{"compound": "(311)-oriented full-Heusler Fe₂TiSi surface", "system": "no spin", "method": "r²SCAN+rVV10", "specific surface energy [J/m^2]": 4.01}
{"compound": "ordered ScOI₀.₅Br₀.₅", "space_group": "C2/m", "method": "HSE06+D3", "calculated minimum direct band gap [eV]": 4.10, "theoretical density [g/cc]": 4.53, "E_hull (compound itself excluded from the hull) [meV per atom]": -3}